First-principles data

SG4 predicts that BeCdSn2SbAs3 in Cm (ε_biax = -3.6% in the (001) plane) has a lowest optical phonon at the zone centre (negative if imaginary) of 40.69 cm⁻¹.

PET-MAD-S 1.6 (machine-learned potential) predicts that Ge4RuP4 in P1 has a lowest optical phonon at the zone centre (negative if imaginary) of 129.2 cm⁻¹.